DFT results

At the optB88-vdW level, LiScS2(11-20) surface (R-3m, #166) (3.7 Å film) shows an ionization potential of 6.35 eV.